We ran r2SCAN on monoclinic YAgAu3 (P2_1/m) and found that its ΔHf is -0.55 eV/atom. We ran r2SCAN+rVV10 on triclinic C18H20N2NiO4 (P-1) and found that its ΔHf is -0.18 eV/atom.